Computed values

When randomly placed Ni atoms on Si sites in NiSi2 [Fm-3m] (2.9 per 100 lattice sites, or 4% of the Si sites) is calculated with PBEsol, the typical Ni–Ni NN distance is 3.67 Å, the typical distance d(Ni–Si) to the closest Si atom is 2.30 Å and the typical Si–Si NN distance is 2.65 Å.